tetragonal Sr4MoFe3O12 in P4/mmm, no. 123, +3% strain along [100], no Poisson relaxation; PBEsol; average nearest-neighbor distance: 2.073 Å; shortest center-to-vertex distance in the Mo coordination polyhedron: 1.915 Å; maximum first-shell bond length around molybdenum: 1.917 Å